DFT results

compound & case & method & remark & result \\
\hline
gas-phase dissociative ionization e⁻ + Ge(CH2Ph)Cl3 → Ge(CH2Ph)Cl2 + Cl⁺ + 2 e⁻ & - & PBE0-D3(BJ)//ωB97X-D3(BJ) & not checked against measurements & thermochemical threshold energy at 0 K 16.87 eV \\
(001)-cut slab of θ-Al$_2$O$_3$ (C2/m) with 6 cationic layers and vacuum on both sides & indexed using lattice parameters 11.8, 2.9 and 5.6 Å, 2×1 simulation cell, 1 NH$_3$ per 34 Å² added to each of the two surfaces & r2SCAN+rVV10 & not checked against measurements & mean cation Bader charge in cation layer 1 (counted from the surface, mean of both faces) 2.49 e; mean cation Bader charge in cation layer 2 (counted from the surface, mean of both faces) 2.50 e; mean cation Bader charge in cation layer 3 (counted from the surface, mean of both faces) 2.50 e \\
α-cristobalite SiO2(101) with 4.9 Si-H per nm² & etch step (*O)3SiH + HF(g) → (*O)2SiHF + *OH (HF breaking the Si-O back bond), 1.63 nm² cell & rev-vdW-DF2//r2SCAN+rVV10 & not checked against measurements & adsorption energy before reaction (negative if bound) -0.29 eV; reaction energy (from the separated reactants to the product) 0.15 eV; reaction energy (from the separated reactants to the product, at the best site found) -0.34 eV \\
amorphous In-Ga-Zn-O (In:Ga:Zn = 2:3:1) & Zn atom (neighbours O at 1.91, 1.97, 2.03, 2.09 and 2.47 Å; nearest metal In at 2.91 Å; 4.85 Å from the defect) at an O vacancy (charge +1; the missing O was bonded to 2 In and 1 Ga; nearest metals In at 1.7 Å, Ga at 1.8 Å, In at 2.5 Å, Ga at 2.9 Å and Zn at 3.0 Å) & r²SCAN & a learned potential made the glass; this form is never the stable one in HSE06 & net s spin on the atom (in its PAW sphere) 0.003 electrons; net p spin on the atom (in its PAW sphere) 0.003 electrons; net d spin on the atom (in its PAW sphere) 0.002 electrons \\
antipolar orthorhombic (Pbca) ZrO2 with Sc on 6.25% of the cation sites and compensating vacancies on 1.56% of the O sites & clamped to the polar phase's (111) plane at +1% biaxial strain, in its own lowest orientation, one quasi-random Zr30Sc2O63 cell & PBEsol & not checked against measurements & shortest edge of the pseudocubic cell 5.047 Å; middle edge of the pseudocubic cell 5.109 Å; longest edge of the pseudocubic cell 5.257 Å \\
a-InGaZnO$_4$ at a low density of 5.53 g/cm³ & O atom (bonded to 1 In, 1 Ga and 2 Zn; 3.59 Å from the defect) at an O vacancy holding one H (charge +1; as H on metal; the missing O was bonded to 2 In and 1 Ga; nearest metals In at 2.1 Å, In at 2.2 Å, Ga at 2.9 Å, Zn at 3.8 Å and Zn at 4.1 Å) & HSE06 on r2SCAN geometries & such values missed their lab check; a learned potential made the glass & quadrupole coupling C_Q of ¹⁷O -3.06 MHz \\
w-AlN & hydrogen-for-nitrogen substitution, charge state +2, free-carrier scattering neglected, defect concentration 1 × 10²⁰ cm⁻³, directionally averaged & r2SCAN + T-matrix and Boltzmann transport & this method missed its lab check on dopants that give free carriers; the defect's scattering is probably a little low & lattice thermal conductivity at 300 K (free paths limited by boundaries to 20 nm) 27.2 W/(m K); lattice thermal conductivity at 300 K (free paths limited by boundaries to 100 nm) 54.4 W/(m K); lattice thermal conductivity at 300 K (free paths limited by boundaries to 1000 nm) 95.3 W/(m K) \\
sinoite (Si$_2$N$_2$O) & aluminum-for-silicon substitution adjacent to hydrogen in an interstitial position, charge +1, spin 1/2, about C1 symmetry, nucleus: N with 3 Si at 1.72 to 1.76 Å, 2.76 Å from the atom with the most spin & r2SCAN on HSE06 geometries & in a test radical the isotropic part was over 25% off the all-electron value & isotropic ¹⁴N hyperfine coupling a 5.49 MHz; axial ¹⁴N hyperfine coupling b (A∥ = a + 2b) 3.08 MHz \\